Within RPBE, diffusion of the pair of substitutional S and a vacancy on Ni sites along the Σ5 (310)[001] symmetric tilt grain boundary in fluorite NiSi2 (remark: not checked against measurements; the defect's lowest form includes an antisite, and might come apart) is found to have a point-defect segregation energy from bulk NiSi2 (negative if exothermic) of -2.44 eV.